- sinoite (Si2ON2), point defect H_i: r²SCAN Bader charge of the H atom (defect charge +1) 0.43 e, Bader charge of the H atom (defect charge -1) -0.74 e
- interstitial H in a stack of monoclinic HfO2(001) sandwiched between TaN(001) electrodes, 3.3 angstrom beneath interface no. 1 within the electrode, 7.5×10¹³ per square centimetre: HSE (remark: one site in one model; unstable Bader basins) Bader charge of the H atom -0.52 e
- trigonal YOF, point defect H_i: r²SCAN Bader charge of the H atom (defect charge +1) 0.54 e, Bader charge of the H atom (defect charge -1) -0.64 e
- 2H-WSe2, point defect H_Se: r2SCAN+rVV10 Bader charge of the H atom (defect charge +1) -0.46 e, Bader charge of the H atom (defect charge 0) -0.44 e
- beta-MoSi2 in P6222, point defect H_Si: r²SCAN (remark: this charge state isn't settled; may be far off, from a poor partition) Bader charge of the H atom (defect charge -3) -0.31 e
- polar orthorhombic ZrO2, point defect H_O, 4a site, nearest neighbours 3 Zr + 1 O, d_avg = 2.23 Å: r²SCAN (remark: this charge state isn't settled) Bader charge of the H atom (defect charge -2) -0.69 e, Bader charge of the H atom (defect charge -3) -0.67 e
- HfO2 in P42/nmc, H on O's site: r²SCAN Bader charge of the H atom (defect charge +3) 0.59 e, Bader charge of the H atom (defect charge +1) -0.63 e
- γ-InSe in R3m, point defect H_Se, Wyckoff 3a site, 3-fold coordinated by In, mean neighbour distance 2.65 Å: r2SCAN+rVV10 Bader charge of the H atom (defect charge +1) -0.44 e, Bader charge of the H atom (defect charge -1) -0.39 e
- zinc-blende Ge0.5Si0.5, point defect H_Ge: r²SCAN Bader charge of the H atom (defect charge +1) -0.69 e, Bader charge of the H atom (defect charge 0) -0.69 e, Bader charge of the H atom (defect charge -1) -0.65 e, Bader charge of the H atom (defect charge -2) -0.69 e
- beta-Si3N4, point defect H_N, Wyckoff 2c, CN = 3 (Si), d_avg = 1.73 Å: r²SCAN Bader charge of the H atom (defect charge +2) -0.72 e, Bader charge of the H atom (defect charge 0) -0.78 e, Bader charge of the H atom (defect charge -2) -0.75 e
- ZnInGaO4 in R3m, H on O's site, on the 3a site with 1 Ga + 3 Zn neighbours at a mean 1.98 Å: r²SCAN Bader charge of the H atom (defect charge +1) -0.49 e
- interstitial H in a stack of amorphous Al2O3 between Mo(110) electrodes with 6.2 more O per nm², 3.3 Å inside the electrode from interface 1, 8.9×10¹³ per cm²: GGA-PBEsol (remark: one site in one model) Bader charge of the H atom -0.48 e